Compound & Symmetry & System & Functional & Remark & Result \\
\hline
rhombohedral ordered Ta0.5Nb0.5C (11-20) surface & R-3m & 7.9 Å film & DFT-r2SCAN & - & electronic density of states near the Fermi level (within about 0.2 eV) 0.420 states/eV per atom \\
tetragonal copper tin oxide CuSnO2 & P4mm & - & DFT (LDA) & doubtful: it relaxed to a cell whose proportions differ from the given one's by over 8% & electronic density of states near the Fermi level (within about 0.2 eV) 0.469 states/eV per atom; mean Fermi speed 3.348 10⁵ m/s \\
IrRhAl2 & P4/mmm & (110) surface, 4.2 Å film & DFT-PBEsol & - & electronic density of states near the Fermi level (within about 0.2 eV) 0.643 states/eV per atom \\
ReRu & R-3m & (10-10) surface, 5.5 Å film & DFT-PBEsol & - & electronic density of states near the Fermi level (within about 0.2 eV) 1.193 states/eV per atom \\
δ′-niobium mononitride (10-10) surface & P63/mmc & 7.7 Å film & DFT-PBE & - & electronic density of states near the Fermi level (within about 0.2 eV) 0.465 states/eV per atom \\
orthorhombic iron cobalt boride FeCoB2 (010) surface & Amm2 & 5.7 Å film & r2SCAN+rVV10 & - & electronic density of states near the Fermi level (within about 0.2 eV) 0.564 states/eV per atom; spin polarization P close to the Fermi level -40.28 %; maximum local spin moment 2.581 μB \\
tetragonal copper monoselenide & P4/nmm & - & PBE+D3 & - & electronic density of states near the Fermi level (within about 0.2 eV) 0.682 states/eV per atom; mean Fermi speed 4.739 10⁵ m/s \\
FeMnSSe & R3m & - & DFT-PBEsol & - & electronic density of states near the Fermi level (within about 0.2 eV) 0.490 states/eV per atom; mean Fermi speed 3.086 10⁵ m/s; spin polarization P close to the Fermi level 46.74 %; maximum local spin moment 3.332 μB \\
NiB & Cmcm & (001) surface, 6.0 Å film & DFT-PBE & - & electronic density of states near the Fermi level (within about 0.2 eV) 0.345 states/eV per atom \\
Ta2AsP & Imm2 & (010) surface, 10.1 Å film & optB88-vdW & - & electronic density of states near the Fermi level (within about 0.2 eV) 0.465 states/eV per atom \\
tetragonal CoAl2 intermetallic & I4/mmm & (001) slab, 12.4 Å film & DFT-r2SCAN & - & electronic density of states near the Fermi level (within about 0.2 eV) 0.722 states/eV per atom \\
FeB-type titanium monosilicide (001) surface & Pnma & 12.3 Å film & DFT-PBE & - & electronic density of states near the Fermi level (within about 0.2 eV) 0.757 states/eV per atom \\
monoclinic ordered Hf0.5Zr0.5MoC2 (010) surface & C2/m & 4.7 Å film & DFT-PBE & - & electronic density of states near the Fermi level (within about 0.2 eV) 0.381 states/eV per atom \\
HfSTe & P3m1 & sheet, 1 layer & r2SCAN+rVV10+SOC & - & electronic density of states near the Fermi level (within about 0.2 eV) 0.148 states/eV per atom \\
Ca2CuO2Cl2 & I4/mmm & (100) surface, 5.7 Å film & DFT (LDA) & doubtful & electronic density of states near the Fermi level (within about 0.2 eV) 0.276 states/eV per atom \\
cubic manganese disulfide (001) surface & Pa-3 & 8.2 Å film & DFT-PBEsol & doubtful & electronic density of states near the Fermi level (within about 0.2 eV) 0.461 states/eV per atom; spin polarization P close to the Fermi level -3.05 %; maximum local spin moment 2.686 μB \\
tetragonal Nb5CN4 (110) surface & I4/m & 14.8 Å film & DFT-PBEsol & - & electronic density of states near the Fermi level (within about 0.2 eV) 0.396 states/eV per atom \\
orthorhombic iron ditelluride (010) surface & - & 9.4 Å film & DFT (LDA) & doubtful & electronic density of states near the Fermi level (within about 0.2 eV) 0.995 states/eV per atom \\
bcc chromium metal (111) surface & - & 6.5 Å film & AM05 & - & electronic density of states near the Fermi level (within about 0.2 eV) 1.301 states/eV per atom \\
CoV2Se4 & C2/m & (010) surface, 5.0 Å film & DFT-r2SCAN & - & electronic density of states near the Fermi level (within about 0.2 eV) 0.291 states/eV per atom; spin polarization P close to the Fermi level 19.67 %; maximum local spin moment 1.645 μB \\
tetragonal titanium vanadium nitride Ti2VN3 & I4/mmm & - & BLYP & - & electronic density of states near the Fermi level (within about 0.2 eV) 0.566 states/eV per atom \\
PdNiGeSi & Pmn21 & - & DFT-PBE & - & electronic density of states near the Fermi level (within about 0.2 eV) 0.257 states/eV per atom \\
monoclinic Au3CuSn4 intermetallic & C2/m & (100) slab, 16.2 Å film & PW91 & - & electronic density of states near the Fermi level (within about 0.2 eV) 0.431 states/eV per atom \\
tetragonal TiHfCN & P4/mmm & - & DFT (LDA) & - & electronic density of states near the Fermi level (within about 0.2 eV) 0.311 states/eV per atom; mean Fermi speed 6.419 10⁵ m/s \\
L12 Ag3In & - & - & DFT-r2SCAN & - & electronic density of states near the Fermi level (within about 0.2 eV) 0.273 states/eV per atom; mean Fermi speed 13.20 10⁵ m/s \\
orthorhombic nickel monoaluminide (001) surface & Pmmn & 5.1 Å film & DFT-PBE & - & electronic density of states near the Fermi level (within about 0.2 eV) 0.562 states/eV per atom \\
β-Sn & I41/amd & (100) surface, 14.8 Å film & DFT-PBE & - & electronic density of states near the Fermi level (within about 0.2 eV) 0.535 states/eV per atom \\
orthorhombic Fe2PtNi intermetallic & Pmmm & (110) slab, 6.4 Å film & DFT-PBE & - & electronic density of states near the Fermi level (within about 0.2 eV) 0.810 states/eV per atom; spin polarization P close to the Fermi level -67.32 %; maximum local spin moment 3.037 μB \\
orthorhombic PtNi2Al3 intermetallic & Cmmm & (100) slab, 4.1 Å film & rev-vdW-DF2 & - & electronic density of states near the Fermi level (within about 0.2 eV) 0.600 states/eV per atom \\
WMo & - & (001) film, about 13 Å thick ({110} on the underlying cubic axes), with Nb for the outermost Mo & PBEsol+SOC & doubtful: the average over energy may be far from the value at the Fermi level itself, and can even change the other way & electronic density of states near the Fermi level (within about 0.2 eV) 0.717 states/eV per atom \\
orthorhombic IrPd2 intermetallic & Cmmm & (010) slab, 5.8 Å film & DFT-PBEsol & - & electronic density of states near the Fermi level (within about 0.2 eV) 1.723 states/eV per atom \\
L12 AuCu3 & Pm-3m & - & SCAN & - & electronic density of states near the Fermi level (within about 0.2 eV) 0.267 states/eV per atom \\